K9Fe2O7 (P2_13) was studied in HSE06, where its sizes of the largest moments within atomic spheres (Fe) equals 3.78 μB and its sizes of the largest moments within atomic spheres (O) equals 0.18 μB. Ta3V8Au (P3m1) was studied in r2SCAN, where its nearest neighbours (V–V) equals 2.45 Å, its nearest neighbours (Ta–V) equals 2.90 Å and its nearest neighbours (V–Au) equals 2.91 Å. K2UPu2Se6 (C2/m) was studied in r2SCAN+rVV10, where its magnetic moment equals 1.09 μB/atom. CaTi2Ir3 (P4/mmm) was studied in r2SCAN, where its interband ε2 (3 eV) equals 23 and its interband ε2 (5 eV) equals 10.